Calculated properties

According to r2SCAN+rVV10, Ta(NMe2)5 adsorbed on α-quartz SiO2(0001) with 9.7 geminal silanols per nm² (molecular adsorbate, areal density 0.70 nm⁻²) (remark: this method missed its lab check) has an E_slab+ads − E_slab − E_ads,free of -0.78 eV.

According to HSE06-D3//r2SCAN+rVV10, AlMe3 adsorbed on bare tetragonal SrTiO3(001), SrO-ended (molecular adsorbate, areal density 0.83 nm⁻²) (remark: not checked against measurements; the real surface's reconstruction is left out; counts from the monomer, though the vapour can be largely dimers) has an E_slab+ads − E_slab − E_ads,free of -3.42 eV.

At the r2SCAN+rVV10 level, AlEt3 adsorbed on fluorinated α-Al2O3(0001), with 15.3 bridging F per nm² (coverage 0.73 per nm², intact) (remark: not checked against measurements; counts from the monomer, though the vapour can be largely dimers) shows an E_slab+ads − E_slab − E_ads,free of -0.57 eV.

At the HSE06-D3//r2SCAN+rVV10 level, HfCp(NMe2)3 adsorbed on Si(100)-(2×1), with one F on each dimer atom (molecular adsorbate, areal density 0.85 nm⁻²) (remark: not checked against measurements; partly dissociated, with a bond stretched by over 18%; at best metastable, as a reacted form is lower in r2SCAN+rVV10) shows an E_slab+ads − E_slab − E_ads,free of -1.19 eV.

At the r2SCAN+rVV10 level, the NbCl₅ adsorption complex on OH-covered amorphous HfO₂, with 6.7 OH groups/nm² (molecular adsorbate, areal density 0.84 nm⁻²) (remark: not checked against measurements; one small patch, and a learned potential made the glass; a bond of the surface opens) shows an E_slab+ads − E_slab − E_ads,free of -2.38 eV.

According to r2SCAN+rVV10//rev-vdW-DF2, atomic Br adsorbed on Si-terminated C54-TiSi2(111) (remark: the same calculation in rev-vdW-DF2 missed its lab check) has a chemisorption or physisorption energy (negative if bound) of -2.90 eV and a formation energy ΔE_f with respect to gaseous HBr and H₂ of -1.21 eV.

At the optB88-vdW//rev-vdW-DF2 level, Al(CH3)3 adsorbed on Ru(0001) precovered with 5.9 CH3 per nm² (1.02 nm² cell) (remark: the same calculation in rev-vdW-DF2 missed its lab check on clean surfaces; the layer rearranges into a higher form than its reference, and a lower one may exist) shows a chemisorption or physisorption energy (negative if bound) of -1.25 eV.

According to rev-vdW-DF2, SiHCl₃ on a (2×1)-O overlayer at threefold hollows on Mo(110), θ_O = 1/2 ML (molecular adsorbate, areal density 0.89 nm⁻²) (remark: not checked against measurements; at best metastable, as a reacted form is lower in r2SCAN+rVV10) has an E_slab+ads − E_slab − E_ads,free of -0.45 eV.

At the r2SCAN+rVV10 level, a substrate-free MoS₂ monolayer with sulfur vacancies on 1/16 of its top-face S sites and adsorbed HCOOH (molecular adsorbate, areal density 0.72 nm⁻²) (remark: not checked against measurements) shows an E_slab+ads − E_slab − E_ads,free of -0.34 eV.

At the rev-vdW-DF2//r2SCAN+rVV10 level, HCOOH adsorbed on β-Si3N4(0001) with 6.0 NH2 and 6.0 NH per nm² (coverage 0.67 per nm², intact) (remark: not checked against measurements) shows an E_slab+ads − E_slab − E_ads,free of -0.70 eV.

At the RPBE-D3//r2SCAN+rVV10 level, Ti(OiPr)4 adsorbed on bare Ge(100), with buckled dimers (p(2×2)) (molecular adsorbate, areal density 0.39 nm⁻²) (remark: the same calculation in r2SCAN+rVV10 missed its lab check) shows an E_slab+ads − E_slab − E_ads,free of -1.37 eV.

According to RPBE//rev-vdW-DF2, Ir(Me-amd)(CO)2 adsorbed on Al/Ir-terminated IrAl(110) (Me-amd: N,N'-dimethylacetamidinate) (remark: the same calculation in rev-vdW-DF2 missed its lab check) has a chemisorption or physisorption energy (negative if bound) of -0.93 eV and a formation energy relative to Ir(s), CH₄(g), NH₃(g), H₂O(g) and H₂(g) of 8.76 eV.

At the RPBE-D3//r2SCAN+rVV10 level, SiH(NMe2)3 adsorbed on AlN(0001), with NH2 on three in four of the top Al atoms and NH3 on the rest (molecular adsorbate, areal density 1.00 nm⁻²) (remark: not checked against measurements; the slab has an unscreened polarization field) shows an E_slab+ads − E_slab − E_ads,free of -0.63 eV.

At the vdW-DF2 level, HCHO on an initially clean (110) surface of RuAl (molecular adsorbate, areal density 1.00 nm⁻²) (remark: the same calculation in r2SCAN+rVV10 missed its lab check) shows an E_slab+ads − E_slab − E_ads,free of -0.93 eV.

According to r2SCAN+rVV10//rev-vdW-DF2, atomic I adsorbed on N-terminated ε-TaN(10-11) (remark: the same calculation in rev-vdW-DF2 missed its lab check) has a chemisorption or physisorption energy (negative if bound) of -3.98 eV and a formation energy ΔE_f with respect to gaseous HI and H₂ of -2.89 eV.

At the ωB97M-V//r2SCAN+rVV10 level, imidazole adsorbed on Si0.5Ge0.5(100)-(2×1), with one H on each dimer atom (molecular adsorbate, areal density 0.82 nm⁻²) (remark: not checked against measurements; one random arrangement of the alloy) shows an E_slab+ads − E_slab − E_ads,free of -0.38 eV.

At the rev-vdW-DF2 level, CHCOH adsorbed on Rh(211) (remark: this method missed its lab check) shows a chemisorption or physisorption energy (negative if bound) of -3.81 eV and a formation energy (gas-phase references: CH₄, H₂O, H₂) of 1.69 eV.

At the ωB97M-V//r2SCAN+rVV10 level, O₂ adsorbed on hydroxylated monoclinic ZrO₂(-111) with 4.5 × 10¹⁴ bridging OH per cm² (molecular adsorbate, areal density 0.75 nm⁻²) (remark: not checked against measurements) shows an E_slab+ads − E_slab − E_ads,free of -0.22 eV.

According to vdW-DF2, SiMe3(NMe2) adsorbed on Ir(111), with a quarter layer of O in fcc hollows (2×2) (molecular adsorbate, areal density 0.98 nm⁻²) (remark: not checked against measurements; at best metastable, as a reacted form is lower in r2SCAN+rVV10) has an E_slab+ads − E_slab − E_ads,free of -0.88 eV.

At the RPBE//rev-vdW-DF2 level, the BH₂OC(CH₃)(CHC(CH₃)(O)) adsorbate on Ni(111) (remark: the same calculation in rev-vdW-DF2 missed its lab check) shows a chemisorption or physisorption energy (negative if bound) of 0.74 eV and an energy of formation from BH₃(g), H₂O(g), CH₄(g) and H₂(g) of 5.38 eV.

According to ωB97M-V//r2SCAN+rVV10, GaMe3 adsorbed on 4H-SiC(0001), with one OH on each top Si atom (molecular adsorbate, areal density 1.02 nm⁻²) (remark: not checked against measurements; an idealized termination) has an E_slab+ads − E_slab − E_ads,free of -0.61 eV.

At the r2SCAN+rVV10 level, atomic F adsorbed on bare hexagonal La2O3(0001) (surface concentration 0.83E14 cm-2) (remark: not checked against measurements) shows an E_slab+ads − E_slab − E_ads,free of -2.99 eV and a ΔE_ads relative to ½ F₂(g) of -2.13 eV.

According to RPBE//rev-vdW-DF2, CH₄ on Al/Ni-terminated NiAl(110) in the presence of preadsorbed CH₃ (8.5 × 10¹⁴ cm⁻²) (in-plane cell area 0.94 nm²) (remark: the same calculation in rev-vdW-DF2 missed its lab check on clean surfaces) has a chemisorption or physisorption energy (negative if bound) of 0.05 eV and a ΔE_ads relative to the clean surface (positive = weaker adsorption) of 0.00 eV.

At the r2SCAN+rVV10 level, SiHCl3 adsorbed on W(110), with half a layer of O in threefold hollows (2×1) (coverage 0.88 per nm², intact) (remark: not checked against measurements; at best metastable, as a reacted form is lower in r2SCAN+rVV10) shows an E_slab+ads − E_slab − E_ads,free of -0.51 eV.